DFT results

When the reaction Ni(EtCp)* → Ni* + (EtCp)* on Ni/Si-terminated NiSi(111) is calculated with rev-vdW-DF2 (remark: this method missed its lab check; the saddle has no imaginary mode on a rigid slab; DFT didn't follow the whole path), the activation barrier relative to the adsorbed reactant is 0.97 eV.
We ran r2SCAN+rVV10//rev-vdW-DF2 on the surface reaction RuI2_ads → RuI_ads + I_ads on single-crystal Ru(0001) (remark: the same calculation in rev-vdW-DF2 missed its lab check) and found that its activation barrier relative to the adsorbed reactant is 0.05 eV.